near-interface Ga dangling bond (3 × N back bonds) with OH added, SiO2 on polar Al0.25Ga0.75N faces, 0.6 Å into the Al0.25Ga0.75N from interface 1, the metal face, (0001), of Al0.25Ga0.75N against SiO2 | HSE06 hybrid DFT (remark: one site in one model; the site was built around H, so may be tight; a lower structure may be missing; the passivant also bonds to other atoms; not checked against measurements) | binding energy (positive if bound) relative to a free OH radical (charge 0 before and after) 4.62 eV | binding energy (positive if bound) relative to a free OH radical (Fermi level at the VBM of Al0.25Ga0.75N) 1.70 eV | binding energy (positive if bound) relative to a free OH radical (Fermi level at mid-gap of Al0.25Ga0.75N) 3.40 eV | binding energy (positive if bound) relative to a free OH radical (Fermi level at the CBM of Al0.25Ga0.75N) 4.62 eV
Si_2O≡Si• dangling bond with added OH, near the SiO2/Si(001) interface, 1.3 Å into the Si from interface 1 | HISS (remark: one site in one model; the site was built around H, so may be tight; a lower structure may be missing; its depth differs with its charge; not checked against measurements) | binding energy (positive if bound) relative to a free OH radical (charge 0 before and after) 5.26 eV | binding energy (positive if bound) relative to a free OH radical (Fermi level at the VBM of Si) 4.86 eV | binding energy (positive if bound) relative to a free OH radical (Fermi level at mid-gap of Si) 5.26 eV | binding energy (positive if bound) relative to a free OH radical (Fermi level at the CBM of Si) 5.26 eV